Simulation summary

Q: What does ωB97M-V/SMD//B3LYP-D4 give for the aqueous cleavage of the Sn-O bond of Sn(OH)2F-OSn(OH)3 (a cluster model of SnO2) by H2O2 (keeping its O-O bond) (3 further explicit waters, etchant at 1 mol/L, a path on which the metal first binds the new group) (remark: this method missed its lab check; the metal has fewer neighbors than in many solids, so may react far more easily than its film; the metal may hold too few waters; ωB97M-V's barriers on metals are below measured ones; forms with a further bridge, which can be much lower, were left out)?
A: The gas-phase electronic part of the Gibbs energy barrier at 25 °C is 96.8 kJ/mol, the continuum solvation part of the Gibbs energy barrier at 25 °C is -46.5 kJ/mol, the zero-point part of the Gibbs energy barrier at 25 °C is -1.1 kJ/mol, the thermal enthalpy part of the Gibbs energy barrier at 25 °C is -1.7 kJ/mol and the entropic (-TΔS) part of the Gibbs energy barrier at 25 °C is 3.0 kJ/mol.

Q: What does ωB97M-V/SMD//B3LYP-D4 give for the aqueous cleavage of the Ge-O bond of Ge(OH)3-OGe(OH)3 (a cluster model of GeO2) by HF (no further explicit waters, etchant at 1 mol/L, associative path) (remark: this method missed its lab check)?
A: The gas-phase electronic part of the Gibbs energy barrier at 25 °C is 89.7 kJ/mol, the continuum solvation part of the Gibbs energy barrier at 25 °C is -2.1 kJ/mol, the zero-point part of the Gibbs energy barrier at 25 °C is -13.0 kJ/mol, the thermal enthalpy part of the Gibbs energy barrier at 25 °C is -1.3 kJ/mol and the entropic (-TΔS) part of the Gibbs energy barrier at 25 °C is 0.5 kJ/mol.

Task: estimate the ωB97M-V/SMD//B3LYP-D4 result for the H₂PO₄⁻ etching step on Si(OH)₂-O in the Si(OH)₂O(SiH₂O)₃ ring model of SiO₂, cleaving its Si-O bond in water (3 further explicit waters, etchant at 1 mol/L, associative path) (remark: this method missed its lab check).
Answer: gas-phase electronic part of the Gibbs energy barrier at 25 °C -49.6 kJ/mol, continuum solvation part of the Gibbs energy barrier at 25 °C 51.8 kJ/mol, zero-point part of the Gibbs energy barrier at 25 °C 2.7 kJ/mol, thermal enthalpy part of the Gibbs energy barrier at 25 °C -3.5 kJ/mol and entropic (-TΔS) part of the Gibbs energy barrier at 25 °C 67.0 kJ/mol

Task: estimate the ωB97M-V/SMD//B3LYP-D4 result for the aqueous cleavage of the Ge-Ge bond of GeH2-Ge on an edge of a ten-atom cage cut from germanium and capped with H, as on a (100) face (a cluster model of germanium) by HF2⁻ (3 further explicit waters, etchant at 1 mol/L, direct path with no adduct) (remark: this method missed its lab check; rough, as its top isn't a saddle; ωB97M-V's barriers for Ge and SiGe are far above those from measured etch rates).
Answer: gas-phase electronic part of the Gibbs energy barrier at 25 °C -30.6 kJ/mol, continuum solvation part of the Gibbs energy barrier at 25 °C 111.0 kJ/mol, zero-point part of the Gibbs energy barrier at 25 °C 6.1 kJ/mol, thermal enthalpy part of the Gibbs energy barrier at 25 °C 2.2 kJ/mol and entropic (-TΔS) part of the Gibbs energy barrier at 25 °C 50.3 kJ/mol

Q: What does ωB97M-V/SMD//B3LYP-D4 give for the aqueous reaction of HF with ZrF₃-NH₂ (a model cluster for the oxidised surface of zirconium nitride) that breaks the Zr–N bond (3 further explicit waters, etchant at 1 mol/L, a path on which the metal first binds the new group) (remark: this method missed its lab check; the metal has fewer neighbors than in many solids, so may react far more easily than its film; the metal may hold too few waters; ωB97M-V's barriers on metals are below measured ones)?
A: The gas-phase electronic part of the Gibbs energy barrier at 25 °C is 38.5 kJ/mol, the continuum solvation part of the Gibbs energy barrier at 25 °C is -16.5 kJ/mol, the zero-point part of the Gibbs energy barrier at 25 °C is 11.6 kJ/mol, the thermal enthalpy part of the Gibbs energy barrier at 25 °C is -5.1 kJ/mol and the entropic (-TΔS) part of the Gibbs energy barrier at 25 °C is 12.2 kJ/mol.

Task: estimate the ωB97M-V/SMD//B3LYP-D4 result for the cleavage of the Si-N bond in Si(NH₂)₂(OH)-NHSiH₃ (a Si3N4 model cluster) by aqueous F⁻ (4 further explicit waters, etchant at 1 mol/L, associative path) (remark: this method missed its lab check; ωB97M-V's Si-N barriers are far below those from measured etch rates).
Answer: gas-phase electronic part of the Gibbs energy barrier at 25 °C -50.2 kJ/mol, continuum solvation part of the Gibbs energy barrier at 25 °C 46.3 kJ/mol, zero-point part of the Gibbs energy barrier at 25 °C 7.4 kJ/mol, thermal enthalpy part of the Gibbs energy barrier at 25 °C -6.8 kJ/mol and entropic (-TΔS) part of the Gibbs energy barrier at 25 °C 68.1 kJ/mol

Task: estimate the ωB97M-V/SMD//B3LYP-D4 result for HCl-mediated Si–N bond cleavage in the Si(NHSiH₃)₂F-NHSiH₃ cluster model of SiN_x in water (3 further explicit waters, etchant at 1 mol/L, its parts already together, associative path) (remark: this method missed its lab check; ωB97M-V's Si-N barriers are far below those from measured etch rates).
Answer: gas-phase electronic part of the Gibbs energy barrier at 25 °C -70.8 kJ/mol, continuum solvation part of the Gibbs energy barrier at 25 °C 67.3 kJ/mol, zero-point part of the Gibbs energy barrier at 25 °C 5.3 kJ/mol, thermal enthalpy part of the Gibbs energy barrier at 25 °C 6.1 kJ/mol and entropic (-TΔS) part of the Gibbs energy barrier at 25 °C 40.4 kJ/mol

Task: estimate the ωB97M-V/SMD//B3LYP-D4 result for the reaction of the F⁻ anion with TaO(OH)₂–OTaO(OH)₂ (model compound for Ta₂O₅) that cleaves the Ta–O linkage in water (1 further explicit water, etchant at 1 mol/L, a path on which the metal first binds the new group) (remark: this method missed its lab check; the metal has fewer neighbors than in many solids, so may react far more easily than its film; the metal may hold too few waters; with so few waters the barrier may be far off; ωB97M-V's barriers on metals are below measured ones; forms with a further bridge, which can be much lower, were left out).
Answer: gas-phase electronic part of the Gibbs energy barrier at 25 °C 74.1 kJ/mol, continuum solvation part of the Gibbs energy barrier at 25 °C -25.4 kJ/mol, zero-point part of the Gibbs energy barrier at 25 °C -3.0 kJ/mol, thermal enthalpy part of the Gibbs energy barrier at 25 °C -1.9 kJ/mol and entropic (-TΔS) part of the Gibbs energy barrier at 25 °C 3.2 kJ/mol

Task: estimate the ωB97M-V/SMD//B3LYP-D4 result for the aqueous cleavage of the Si-O bond of SiF3-OSi(OH)3 (a cluster model of SiO2) by acid hydrolysis with H3O⁺ (4 further explicit waters, etchant at 1 mol/L, associative path) (remark: this method missed its lab check; probably too high, as the hydronium must stay beside the bond).
Answer: gas-phase electronic part of the Gibbs energy barrier at 25 °C 45.0 kJ/mol, continuum solvation part of the Gibbs energy barrier at 25 °C -65.5 kJ/mol, zero-point part of the Gibbs energy barrier at 25 °C 8.4 kJ/mol, thermal enthalpy part of the Gibbs energy barrier at 25 °C -7.4 kJ/mol and entropic (-TΔS) part of the Gibbs energy barrier at 25 °C 70.4 kJ/mol